Computed values

compound & symmetry & functional & formation energy [eV per atom] \\
\hline
Pd2SeI2 & P41212 & DFT-r2SCAN & -0.30 \\